Calculated properties

crystal; case; theory; isotropic ¹³C hyperfine coupling constant [MHz]; ¹³C anisotropic hyperfine parameter b (A∥ = a + 2b) [MHz]; net unpaired spin inside the atomic Voronoi polyhedron [electrons]
3C-CSi; Al–vacancy complex (Al_Si–V_C), 3C polytype, charge 0, spin 1/2, about Cs symmetry, nucleus: C with 4 Si at 1.87 to 1.89 Å, 1.87 Å from the atom with the most spin, mean of 2 alike; DD-PBE0 on HSE06 geometries; 15.0; 4.20; 0.042